First-principles data

According to r2SCAN+rVV10, Rb3Cd2Cl4F3 [Imm2] has an electron mass (along c) of 0.36 m_e, an electron mass (along a) of 0.51 m_e and an electron mass (along b) of 0.62 m_e.
At the r2SCAN level, CaYPd4Al2 [P-6m2] shows an elastic constant (C11) of 150 GPa, an elastic constant (C12) of 85.1 GPa, an elastic constant (C13) of 53.2 GPa, an elastic constant (C33) of 98.8 GPa and an elastic constant (C44) of 34.2 GPa.